Computed values

SSb₃Zr₅ in #193, Mn at infinite dilution
functional: r2SCAN meta-GGA
remark: it replaces Zr
solution energy referenced to the solute chemical potential at saturation: 0.55 eV
volume change ΔV: -3.6 Å³ per solute atom
solute magnetic moment: 4.0 μB